{"formula": "Mn at the Σ17 (530)[001] symmetric tilt boundary in bcc Mo", "case": "one solute atom per 0.87 nm²", "xc": "RPBE", "remark": "the same calculation in r2SCAN missed its lab check", "segregation energy from a substitutional site in bulk Mo (negative if bound) (most stable site) [eV]": -0.51}
{"formula": "Nb at the coincidence boundary between Mo (110) and Ru (0001)", "case": "one solute atom per 1.05 nm², matched at 15:16 surface cells, rotated by 24.7°, Ru strained by 3% and 0.9%", "xc": "PBEsol", "remark": "not checked against measurements; an idealized interface, with no sites tried inside the Ru", "segregation energy from a substitutional site in bulk Mo (negative if bound) (most stable site) [eV]": -0.11}
{"formula": "Si at the Mo(110)/TiN(111) coincidence interface with Ti-terminated TiN", "case": "one solute atom per 0.98 nm², matched at 14:13 surface cells, rotated by 0.8°, TiN strained by 0.2% and -2.7%", "xc": "PBEsol", "remark": "not checked against measurements; an idealized interface, with no sites tried inside the TiN", "segregation energy from a substitutional site in bulk Mo (negative if bound) (most stable site) [eV]": -0.40}
{"formula": "Mg at the Mo(110)/α-Al2O3(0001) coincidence interface with Al-terminated α-Al2O3", "case": "most stable interstitial site, one solute atom per 0.77 nm², matched at 11:4 surface cells, rotated by 7.1°, Al2O3 strained by 2.4% and -3.9%", "xc": "r2SCAN", "remark": "not checked against measurements; an idealized interface, with no sites tried inside the Al2O3; the cell's two interfaces act on each other across the thin layer", "segregation energy from a substitutional site in bulk Mo (negative if bound) [eV]": -1.86}
{"formula": "P at the Mo/SiO2 coincidence phase boundary, (110) plane of Mo against the O-terminated (0001) plane of α-quartz SiO2", "case": "substituting for Mo 0.9 Å from the interface plane, one solute atom per 1.19 nm², matched at 17:6 surface cells, rotated by 4.7°, SiO2 strained by -0.9% and -4.3%", "xc": "r2SCAN", "remark": "not checked against measurements; an idealized interface, with no sites tried inside the SiO2; the partner has distorted", "segregation energy from a substitutional site in bulk Mo (negative if bound) [eV]": -1.21}